DFT-HSE06 gives HfO2 (Pmn2_1, #31) a calculated least direct gap of 5.75 eV. In experiments on HfO2 (phase not stated), the smallest direct gap is 5.9 eV.
PET-MAD, harmonic (on a structure that the potential relaxed and DFT didn't) predicts that NaBaP (P63/mmc) (element: Ba) has a lowest optical phonon at Γ (negative if imaginary) by a learned potential of -37 cm⁻¹, a highest phonon at Γ without the LO shift by a learned potential of 263 cm⁻¹, a lowest phonon among the waves that double the cell (negative if imaginary) by a learned potential of -50 cm⁻¹, a most imaginary phonon (negative, or 0 if there is none) by a learned potential of -50 cm⁻¹ and a top of the phonon spectrum by a learned potential of 285 cm⁻¹.